Calculations on the reaction In* + 3 F* + 2 iPrOH(g) → In vacancy + InF(OiPr)2(g) + 2 HF(g) at a top In atom (originally bonded to 6 F) on InF3(01-12) (1.17 nm² cell) with RPBE//r²SCAN+rVV10 (remark: r2SCAN+rVV10 missed its lab check on which materials etch) yield an energy of the overall reaction per atom removed of 4.01 eV.